Crystal & Symmetry & Method & Remark & Result & measured \\
\hline
Co3O4 & Fd-3m & r²SCAN+U & - & bulk/shear modulus ratio 2.48; speed of sound (longitudinal) 7.47 km/s; transverse speed of sound 3.83 km/s; Debye sound velocity vD 4.29 km/s; ΘD 604 K; κph,min 1.9 W/mK & Debye temperature = 525 K (298 K, diffraction, neutron temperature factor) \\
tetragonal Sr2Pd4AsP3 & P-4m2 & DFT-r2SCAN & - & average Bader charge of Sr 1.42 e; average Bader charge of Pd -0.30 e; average Bader charge of As -0.18 e; average Bader charge of P -0.49 e & - \\
rhombohedral Mg3Rh3Ge & R-3m & DFT-r2SCAN & - & R(450 nm) 57 %; R(550 nm) 59 %; R(633 nm) 56 %; R(650 nm) 55 % & - \\
orthorhombic Ca3Pd3Ag & Cmcm & DFT-r2SCAN & - & Drude plasma frequency 3.63 eV; RMS Fermi velocity 5.60 ×10⁵ m/s; electrical resistivity times electron MFP 21.8 ×10⁻¹⁶ Ω m²; minimum unscreened plasma frequency 3.47 eV; largest principal plasma frequency 3.83 eV; ρ0λ along the best axis 19.1 ×10⁻¹⁶ Ω m² & - \\
triclinic C15H10ClNOS2 & P-1 & r²SCAN+rVV10 shifted to the HSE06 gap & - & 589 nm refractive index along an indicatrix axis inclined at 22° to b 1.72; principal refractive index at 589 nm (axis inclined 24° to c) 2.09; n (λ = 589 nm, E at 12° to a) 2.18 & - \\
monoclinic Pd3AuZn8 & C2/m & DFT-r2SCAN & - & interband contribution to ε2 at 0.5 eV 44; interband contribution to ε2 at 0.75 eV 22; interband contribution to ε2 at 1 eV 13; interband contribution to ε2 at 1.25 eV 9.7; interband contribution to ε2 at 1.5 eV 9.0; interband contribution to ε2 at 2 eV 8.7 & - \\
orthorhombic BaNiCrS3 & Cmcm & DFT-r2SCAN & - & Js 0.19 T; spin polarization at the Fermi level 100 % & - \\
orthorhombic MnFe6B2 & Immm & DFT-r2SCAN & - & resistivity–mean free path product along the worst axis 23.8 ×10⁻¹⁶ Ω m²; spin polarization of the current 44 % & - \\
trigonal HoYCu2O4 & P-3m1 & DFT-HSE06 & 4f levels left out & calculated smallest direct gap 4.06 eV & - \\
maricite sodium iron phosphate & - & DFT-HSE06 & - & calculated E_gap 3.92 eV & - \\
BaW2O6(TeO3) & Pnma & r²SCAN with spin–orbit coupling & - & VB spin splitting 0.00 meV; valence-band spin-splitting strength αv 0.00 eV Å; CB spin splitting 0.00 meV; spin-splitting coefficient αCB 0.00 eV Å & - \\
Na3Co5O10 & Cm & r²SCAN+U & - & mean Na Bader volume 8.4 Å^3; mean Co Bader volume 7.0 Å^3; mean O Bader volume 12.6 Å^3 & - \\
monoclinic Zr2Ti3Si4 & P21/c & DFT-r2SCAN & - & Fermi-level DOS projected onto Zr 4d orbitals (per eV per Zr atom) 0.69; Fermi-level DOS projected onto Ti 3d orbitals (per eV per Ti atom) 0.98; Fermi-level DOS projected onto Si 3p orbitals (per eV per Si atom) 0.092 & - \\
orthorhombic HfAgB & Cmcm & DFT-r2SCAN & - & density of states at the Fermi energy 0.26 per eV per atom & - \\
tetragonal Zn3Ga2Cr12Se24 & I-4m2 & DFT-r2SCAN & - & electron effective mass 0.24 m₀ & - \\
monoclinic Sc(O2)(PO4) & P21/c & DFT-r2SCAN & - & electric field gradient Vzz at Sc 2.03 ×10²¹ V/m²; scandium electric field gradient (EFG) asymmetry parameter 0.75; Sc NQCC (absolute value) 10.8 MHz; highest NQR transition frequency for Sc 2.18 MHz; electric field gradient Vzz at P 0.23 ×10²¹ V/m²; phosphorus electric field gradient (EFG) asymmetry parameter 0.81 & - \\
ilmenite-type CoMnO3 & - & DFT-HSE06 & - & calculated E_gap 2.31 eV & - \\
Ag2Au3Ga2 & C2/m & DFT-r2SCAN & - & CIELAB lightness 89; CIELAB a* (+ red, − green) 0.00; CIE 1976 b* coordinate 4; CIE 1976 a,b chroma 4 & - \\
tetragonal Ti2VSn & P4/mmm & DFT-r2SCAN & - & bulk modulus 112 GPa & - \\
tetragonal Cs3Pb2I2Br5 & I4/mmm & r²SCAN shifted to the HSE06 gap with spin–orbit coupling & - & ordinary refractive index at 589 nm 2.24; refractive index n in the crystallographic c direction at λ = 589 nm 2.30 & - \\
Ag4S2F & Cmcm & DFT-r2SCAN & - & resistivity–mean free path product along the worst axis 510 ×10⁻¹⁶ Ω m² & - \\
Cu2ZnSbS4 & I-42m & DFT-r2SCAN & - & hyperbolic bandwidth 0.17 eV; avg. Im ε_inter for λ from 800 to 2500 nm 4.2 & - \\
orthorhombic K2NaMgBr5 & Cmc21 & r²SCAN+rVV10 & - & hole eff. mass (c direction) 6.2 m₀; effective hole mass parallel to b 12 m₀; hole mass along the a-axis 20 m₀ & - \\
tetragonal CsCuBr2Cl & I4/mmm & r²SCAN+rVV10 & - & hole effective mass mh* in the (001) plane 0.22 m₀; hole eff. mass (c direction) 2.1 m₀ & - \\